Simulation summary

With r2SCAN meta-GGA, we obtain for Cr2IrNi (P4/mmm, No. 123) a wavelength (dip in reflectance) of 700 nm and a reflectance (dip in reflectance) of 55 %.
Calculations on Zr2S3 (C2/m) with r2SCAN meta-GGA yield a wavelength (dip in reflectance) of 460 nm and a reflectance (dip in reflectance) of 18 %.